* alpha-quartz SiO<sub>2</sub> (space group P3<sub>2</sub>21), Cr<sub>Si</sub> center, charge 0, spin 1, about C2 symmetry, nucleus: O with 2 Si at 1.61 to 1.62 Å, 3.53 Å from the atom with the most spin, mean of 2 alike: r2SCAN on HSE06 geometries (remark: in a test radical the isotropic part was over 25% off the all-electron value) isotropic ¹⁷O hyperfine constant A<sub>iso</sub> -0.65 MHz, uniaxial hyperfine constant b of the oxygen-17 nucleus (A∥ = a + 2b) -0.28 MHz
* α-Al<sub>2</sub>O<sub>3</sub> (space group R-3c), nearest-neighbor C<sub>Al</sub>–V<sub>Al</sub> pair, charge 0, spin 1, about C1 symmetry, nucleus: O with 3 Al at 1.87 to 1.99 Å, with the most spin: DD-PBE0 on HSE06 geometries (remark: the ground state is unsure) isotropic ¹⁷O hyperfine constant A<sub>iso</sub> -29.7 MHz, uniaxial hyperfine constant b of the oxygen-17 nucleus (A∥ = a + 2b) -64.0 MHz, ¹⁷O quadrupolar coupling constant C<sub>Q</sub> -13.6 MHz, spin density integrated over the atom's Voronoi cell 0.829 electrons
* monoclinic HfO<sub>2</sub> (space group P2<sub>1</sub>/c), nearest-neighbor C<sub>O</sub>–H<sub>i</sub> pair, charge 0, spin 1/2, on the O site with 3 Hf at a mean 2.08 Å, about C1 symmetry, nucleus: O with 4 Hf at 2.16 to 2.28 Å, 2.88 Å from the atom with the most spin: HSE06 hybrid DFT (remark: this charge is never the stable one) isotropic ¹⁷O hyperfine constant A<sub>iso</sub> -10.3 MHz, uniaxial hyperfine constant b of the oxygen-17 nucleus (A∥ = a + 2b) -3.35 MHz, spin density integrated over the atom's Voronoi cell 0.022 electrons, integrated s spin density inside the atomic PAW sphere 0.001 electrons, PAW-sphere p spin population of the atom 0.015 electrons
* anatase TiO2 (space group I41/amd), Y on Ti's site, charge +1, spin 1, about D2d symmetry, nucleus: O with 2 Ti at 2.13 to 2.14 Å and 1 Y at 2.33 Å, with the most spin, mean of 2 alike: HSE06 hybrid DFT (remark: a lower, rearranged state exists) isotropic ¹⁷O hyperfine constant A<sub>iso</sub> -24.2 MHz, uniaxial hyperfine constant b of the oxygen-17 nucleus (A∥ = a + 2b) -65.2 MHz, ¹⁷O quadrupolar coupling constant C<sub>Q</sub> -14.7 MHz, quadrupole asymmetry parameter 0.30, spin density integrated over the atom's Voronoi cell 0.896 electrons, integrated s spin density inside the atomic PAW sphere 0.013 electrons
* InGaZnO4 (space group P2/m), Sn on Ga's site next to a vacancy of Ga, Ga and Zn ordered in rows, charge -1, spin 1/2, about C1 symmetry, nucleus: O with 1 Ga at 1.88 Å and 1 Zn at 1.99 Å, with the most spin: DD-PBE0 on HSE06 geometries (remark: this charge is never the stable one) isotropic ¹⁷O hyperfine constant A<sub>iso</sub> -45.4 MHz, uniaxial hyperfine constant b of the oxygen-17 nucleus (A∥ = a + 2b) -123 MHz, ¹⁷O quadrupolar coupling constant C<sub>Q</sub> -13.5 MHz, spin density integrated over the atom's Voronoi cell 0.819 electrons
* ordered Hf<sub>0.5</sub>Zr<sub>0.5</sub>O<sub>2</sub> (space group Pc), Cu<sub>Hf</sub> center, polar orthorhombic phase, Hf and Zr in alternate (001) planes, charge -1, spin 1, about C1 symmetry, nucleus: O with 1 Cu at 2.01 Å, 1 Hf at 2.04 Å and 1 Zr at 2.16 Å, 2.01 Å from the atom with the most spin, mean of 2 alike: HSE06 hybrid DFT isotropic ¹⁷O hyperfine constant A<sub>iso</sub> -27.9 MHz, uniaxial hyperfine constant b of the oxygen-17 nucleus (A∥ = a + 2b) -13.3 MHz, ¹⁷O quadrupolar coupling constant C<sub>Q</sub> -4.63 MHz, quadrupole asymmetry parameter 0.60, spin density integrated over the atom's Voronoi cell 0.163 electrons, integrated s spin density inside the atomic PAW sphere 0.008 electrons
* monoclinic ZrO<sub>2</sub> (space group P2<sub>1</sub>/c), Ge<sub>Zr</sub> center, charge +1, spin 1/2, about C1 symmetry, nucleus: O with 3 Zr at 2.06 to 2.15 Å, 2.62 Å from the atom with the most spin: r2SCAN on HSE06 geometries (remark: in a test radical the isotropic part was over 25% off the all-electron value) isotropic ¹⁷O hyperfine constant A<sub>iso</sub> -14.8 MHz, uniaxial hyperfine constant b of the oxygen-17 nucleus (A∥ = a + 2b) -15.0 MHz
* monoclinic Ga<sub>2</sub>O<sub>3</sub>, nearest-neighbor C<sub>O</sub>–C<sub>O</sub> pair, charge -1, spin 1/2, on the O site with 3 Ga at a mean 1.87 Å and the O site with 3 Ga at a mean 1.87 Å, about C2h symmetry, nucleus: O with 3 Ga at 1.83 to 1.95 Å, 3.13 Å from the atom with the most spin, mean of 4 alike: r2SCAN on HSE06 geometries (remark: in a test radical the isotropic part was over 25% off the all-electron value) isotropic ¹⁷O hyperfine constant A<sub>iso</sub> -13.9 MHz, uniaxial hyperfine constant b of the oxygen-17 nucleus (A∥ = a + 2b) -3.41 MHz